With optB88-vdW, we obtain for In3Ga3Sb5As (Cm, no. 8) (remark: doubtful: it includes the strain energy of another functional's geometry) a formation energy referenced to the R3m phases of InGaSb2 and InGaAs2 of -4.054 meV atom⁻¹.